Simulation summary

When CuSn4(110) in Ccce (11.1 Å film) is calculated with PBE, the work function is 4.1 eV. We ran PBEsol on Ba2Bi3(010) in Immm (3.9 Å film) and found that its work function is 4.2 eV.